Calculated properties

| Formula | Space group | System | Method | Remark | Highest optical phonon frequency at Γ [1/cm] |
|---|---|---|---|---|---|
| CsKBr2 | P-3m1 | +1.5% biaxial strain in the (0001) plane, other dimensions held | GGA-PBEsol | without LO-TO splitting | 118 |
| WCoNiSi6 | P3m1 | - | MACE-MPA-0 (machine-learned potential) | without LO-TO splitting | 392 |